{"compound": "LaB6", "space_group": "#221", "system": "neutral native B interstitial, 28-atom cell, B-rich", "method": "MACE-MPA-0 (machine-learned potential)", "E_form [eV]": 3.53}
{"compound": "ordered In0.5Al0.5P0.5As0.5", "space_group": "#9", "system": "(010) face, 8.2 Å film", "method": "RPBE", "remark": "doubtful: it includes the strain energy of another functional's geometry", "surface energy per unit area [J m⁻²]": 0.55}
{"compound": "SnZr3O8", "space_group": "#148", "method": "DFT (PBEsol)", "crystal density [g/cm3]": 6.268, "mean nearest-neighbour distance [Å]": 2.084, "cell parameter a [Å]": 7.242, "cell length c [Å]": 9.107, "average distance between Sn and its 6 nearest neighbours [Å]": 2.079, "average distance between Zr and its 6 nearest neighbours [Å]": 2.121}
{"compound": "TaYSe3S3", "space_group": "#6", "method": "r²SCAN+D3(BJ)", "ΔH_mix relative to YTaS6 (Pm) and YTaSe6 (Pm) [meV/atom]": 20.07}
{"compound": "ordered InP0.4As0.2Sb0.4", "space_group": "#160", "system": "(11-20) face, 6.5 Å film", "method": "DFT (PBEsol)", "surface energy per unit area [J m⁻²]": 0.51}
{"compound": "O'3-NiNaO2", "system": "(100) face, 5.0 Å film", "method": "r2SCAN meta-GGA", "maximum local spin moment [Bohr magnetons]": 0.632}
{"compound": "AuAg3Al12", "space_group": "#229", "method": "MACE-MPA-0 (machine-learned potential)", "shear modulus (VRH average) [GPa]": 8.67, "Young's modulus (Voigt–Reuss–Hill average) [GPa]": 25.13, "maximum phonon frequency at Γ (simulation cell) [cm⁻¹]": 272.7, "isotropic Poisson ratio (VRH)": 0.449, "polycrystalline longitudinal sound velocity [km s⁻¹]": 4.190, "transverse sound velocity vt of the polycrystalline aggregate [km s⁻¹]": 1.281}
{"compound": "ordered W0.5Mo0.5Te2", "system": "two-dimensional (2D) nanosheet, under +0.8% of biaxial strain in its plane", "method": "DFT (PBE)", "E_vac − E_VBM [eV]": 4.80}